amorphous oxide of Ga and Zn in the atomic ratio 1:5, O atom (bonded to 3 Zn; 3.37 Å from the defect) at interstitial H (charge +1; as a hydroxyl; nearest metals Zn at 2.3 Å, Zn at 2.3 Å, Zn at 2.5 Å, Zn at 2.6 Å and Zn at 2.6 Å) by HSE06 on r2SCAN geometries (remark: such values missed their lab check; a learned potential made the glass) -> quadrupole coupling C_Q of ¹⁷O 4.66 MHz
amorphous In-Ga-Zn oxide (In:Ga:Zn = 2:1:3), O atom (bonded to 3 In and 1 Ga; 3.24 Å from the defect) at interstitial H (charge +1; as a hydroxyl; nearest metals Zn at 2.6 Å, Ga at 2.8 Å, In at 2.8 Å, In at 2.8 Å and Ga at 2.9 Å) by r2SCAN (remark: such values missed their lab check; a learned potential made the glass; includes a lasting rearrangement of the glass) -> quadrupole coupling C_Q of ¹⁷O 3.17 MHz, field-gradient asymmetry η 0.38
amorphous In-Ga oxide (In:Ga = 1:2), O atom (bonded to 2 In and 1 Ga; 3.18 Å from the defect) at an O vacancy holding one H (charge +1; as H on metal; the missing O was bonded to 1 In and 2 Ga; nearest metals Ga at 1.7 Å, In at 2.2 Å, Ga at 2.4 Å, In at 3.2 Å and Ga at 3.6 Å) by LAK on r2SCAN geometries (remark: such values missed their lab check; a learned potential made the glass) -> quadrupole coupling C_Q of ¹⁷O 4.86 MHz
amorphous InGaZnO4, O atom (bonded to 2 In and 2 Ga; 2.78 Å from the defect) at an O vacancy (charge +2; the missing O was bonded to 2 Ga and 1 Zn; nearest metals Zn at 2.1 Å, Ga at 2.4 Å, Zn at 2.9 Å, Ga at 2.9 Å and In at 3.1 Å) by HSE06 on r2SCAN geometries (remark: such values missed their lab check; a learned potential made the glass; the sign means little, as η is near 1) -> quadrupole coupling C_Q of ¹⁷O -3.70 MHz
amorphous oxide of In and Ga in the atomic ratio 1:1, O atom (bonded to 3 Ga at 1.83 to 2.00 Å), defect-free, quenched sample 5 by r2SCAN with semicore states (remark: such values missed their lab check; a learned potential made the glass) -> quadrupole coupling C_Q of ¹⁷O 5.24 MHz
amorphous indium gallium zinc oxide with an atomic ratio of In:Ga:Zn = 1:1:4, O atom (bonded to 2 In and 2 Zn; 3.49 Å from the defect) at an O vacancy with one H 3.4 Å away (charge -1; as H on metal; the missing O was bonded to 1 Ga and 2 Zn; the metals nearest to the vacant site are Zn at 1.6 Å, Zn at 1.7 Å, Zn at 2.1 Å, Zn at 2.2 Å and Zn at 3.3 Å) by HSE06 on r2SCAN geometries (remark: such values missed their lab check; a learned potential made the glass; it may ionize in a larger cell; metals trap two of the electrons, and in HSE06 such forms are almost never as stable as charge +1; includes a lasting rearrangement of the glass) -> quadrupole coupling C_Q of ¹⁷O -1.99 MHz
amorphous oxide of In and Zn in the atomic ratio 5:1, O atom (bonded to 4 In; 2.93 Å from the defect) at an O vacancy holding two H (charge 0; as two H on metals; the missing O was bonded to 3 In; nearest metals In at 2.0 Å, In at 2.3 Å, In at 2.5 Å, Zn at 2.9 Å and In at 3.4 Å) by r2SCAN (remark: such values missed their lab check; a learned potential made the glass; the sign means little, as η is near 1) -> quadrupole coupling C_Q of ¹⁷O 1.55 MHz, field-gradient asymmetry η 0.94
amorphous In-Ga-Zn oxide (In:Ga:Zn = 3:2:1), O atom (bonded to 1 In, 2 Ga and 1 Zn at 1.93 to 2.16 Å), defect-free, quenched sample 8 by LAK on r2SCAN geometries (remark: such values missed their lab check; a learned potential made the glass) -> quadrupole coupling C_Q of ¹⁷O 1.00 MHz
amorphous oxide of Ga and Zn in the atomic ratio 1:2, O atom (bonded to 2 Ga and 2 Zn; to 1 Ga and 2 Zn without the defect; 2.50 Å from the defect) at an O vacancy (charge 0; the missing O was bonded to 2 Ga and 1 Zn; nearest metals Zn at 1.5 Å, Ga at 1.9 Å, Ga at 2.4 Å, Zn at 3.2 Å and Zn at 3.4 Å) by LAK on r2SCAN geometries (remark: such values missed their lab check; a learned potential made the glass) -> quadrupole coupling C_Q of ¹⁷O -3.77 MHz
amorphous In-Ga-Zn oxide (In:Ga:Zn = 1:3:2), O atom (bonded to 2 Ga and 1 Zn; 2.48 Å from the defect) at interstitial H (charge -1; as H on metal; nearest metals Zn at 1.6 Å, Ga at 1.9 Å, Ga at 2.7 Å, Zn at 2.7 Å and Zn at 3.6 Å) by r2SCAN (remark: such values missed their lab check; a learned potential made the glass; usually not the lowest form at this charge) -> quadrupole coupling C_Q of ¹⁷O 4.03 MHz, field-gradient asymmetry η 0.38
amorphous oxide of In and Ga in the atomic ratio 2:1, O atom (bonded to 2 In and 1 Ga at 1.80 to 2.20 Å), defect-free, quenched sample 4 by r2SCAN with semicore states (remark: such values missed their lab check; a learned potential made the glass) -> quadrupole coupling C_Q of ¹⁷O 4.37 MHz
amorphous In-Ga-Zn oxide (In:Ga:Zn = 3:1:1), O atom (bonded to 2 In and 2 Zn; 3.93 Å from the defect) at an O vacancy with one H 2.9 Å away (charge -1; as H on metal; the missing O was bonded to 2 In, 1 Ga and 1 Zn; the metals nearest to the vacant site are In at 1.4 Å, Ga at 1.7 Å, In at 2.5 Å, Zn at 2.5 Å and In at 3.6 Å) by HSE06 on r2SCAN geometries (remark: such values missed their lab check; a learned potential made the glass; metals trap two of the electrons, and in HSE06 such forms are almost never as stable as charge +1) -> quadrupole coupling C_Q of ¹⁷O -2.41 MHz